Crystal & Symmetry & Method & Electronic DOS in a window of about ±0.4 eV centered on the Fermi energy [states/eV per atom] \\
\hline
PtInSi & P4/nmm, no. 129 & DFT (LDA) & 0.336 \\